{"formula": "reaction Hf(CH3O)(MeCp)2(CH3)* → Hf(MeCp)2(CH3)* + CH3O* on Si-terminated HfSi(210) (axes b < c < a)", "xc": "rev-vdW-DF2", "remark": "this method puts whole depositions too far uphill", "ΔrE for separately adsorbed species [eV]": -0.10}
{"formula": "AlH2(CH3)(ads) → AlH(CH3)(ads) + H(ads) on Al-terminated NiAl(100)", "xc": "RPBE//rev-vdW-DF2", "remark": "this method puts whole depositions too far uphill", "ΔrE for separately adsorbed species [eV]": -0.20}
{"formula": "elementary step RuH(PF3)4* → Ru(PF3)4* + H* at the Al/Ru-terminated (110) surface of RuAl", "xc": "optB88-vdW//rev-vdW-DF2", "remark": "this method puts whole depositions too far uphill", "ΔrE for separately adsorbed species [eV]": -0.43}
{"formula": "SiH2Br2* → SiH2Br* + Br* on Mo(321)", "xc": "RPBE//rev-vdW-DF2", "remark": "not checked against measurements", "ΔrE for separately adsorbed species [eV]": -3.16}
{"formula": "amorphous Hf2Si2O5N2 network", "case": "reaction Hf-O + HCl → Hf-Cl + H-O of one molecule with one Hf-O bond, at one 2.02 Å bond picked for a low transition state, with the attacked Hf bonded to 3 O and 2 N, and the leaving O to 1 Si and 1 Hf at an angle of 104° to the bond", "xc": "rev-vdW-DF2 on r2SCAN+rVV10 geometries", "remark": "the same calculation in r2SCAN+rVV10 missed its lab check on reaction energies; a learned potential made the glass; the search is unsure in glasses with a metal; the attacked bond doesn't fully break", "reaction energy ΔE referenced to the isolated molecule and the bare glass, negative if favorable [eV]": 0.17}
{"formula": "the reaction IrF5* → IrF4* + F* on Ir(100)", "xc": "rev-vdW-DF2", "remark": "this method puts whole depositions too far uphill", "ΔrE for separately adsorbed species [eV]": -0.40}
{"formula": "otherwise H-covered Ge(111)", "case": "reaction Cl* + H* → HCl(g) (recombinative desorption) at two neighbouring top atoms (Ge-Cl and Sn-H), 1.25 nm² cell", "xc": "rev-vdW-DF2//r2SCAN+rVV10", "remark": "not checked against measurements; its electronic state is in doubt", "ΔEr to the adsorbed product state, prior to desorption [eV]": 1.31, "E_des (product) [eV]": 0.22}
{"formula": "reaction CH3CH2I* → C2H5* + I* on Ru(0001) precovered with 1.3 DMBD per nm²", "case": "1.59 nm² cell, dmbd: 2,3-dimethylbutadiene", "xc": "r2SCAN+rVV10//rev-vdW-DF2", "remark": "not checked against measurements", "ΔrE for separately adsorbed species [eV]": -1.70}